Computed values

Ag1 K3 Na2 Te3 (Amm2) / LDA (remark: doubtful: it includes the strain energy of another functional's geometry) / enthalpy of mixing ΔH_mix from the P-62m end members KNaTe and KAgTe: 5.138 meV per atom